First-principles data

crystal & symmetry & functional & remark & result \\
\hline
W$_3$O$_5$ & P2$_1$ & r2SCAN & - & E$_f$ -1.83 eV atom⁻¹ \\
CaMnSiO4F & P-1 & r2SCAN & - & total magnetic moment per atom 0.00 μB per atom \\
Cr$_2$LiN$_3$ & Imm2 & PBEsol & - & ρ 4.05 g/cm^3; formation energy ΔE$_{cp}$ relative to the most competing phases 125 meV per atom; density of states at the Fermi energy 0.42 per eV per atom \\
Mg$_2$PbO$_4$ & Pmma & r2SCAN & - & E$_f$ -2.10 eV atom⁻¹ \\
NiSi$_2$O$_5$ & P1 & r2SCAN+U & - & cell volume per atom 12.7 A^3/atom \\
NiAs-type NiTe & P6$_3$/mmc & r2SCAN+rVV10 & the magnetic order is undecided & total magnetic moment per atom 0.00 μB per atom \\
InMnF$_3$ & Pm$\bar{3}$m & r2SCAN+U & - & ρ 4.94 g/cm^3; formation energy ΔE$_{cp}$ relative to the most competing phases 60 meV per atom \\
Ba2BiGaO5 & P21 & r2SCAN+U & - & total magnetic moment per atom 0.00 μB per atom \\
Sn$_2$Tl$_2$S$_3$ & C2/c & r2SCAN+rVV10 & - & E$_f$ -0.49 eV atom⁻¹ \\
CuLuO$_3$ & P6$_1$22 & r2SCAN+U & - & rigidity modulus 68 GPa \\
ReTi$_2$O$_6$ & P2$_1$/c & r2SCAN+U & - & largest atomic magnetic moment 1.29 μB; magnetisation μ$_{0M}$ 0.00 T; energy of the lowest non-ferromagnetic order relative to the ferromagnetic state -126.6 meV per magnetic atom \\
BaCr5Fe3 & Amm2 & r2SCAN & - & E$_f$ 0.29 eV atom⁻¹ \\